Simulation summary

- Dy₃₁SbO₄₈ [R3]: HSE06 (remark: 4f levels left out) calculated energy gap 3.9 eV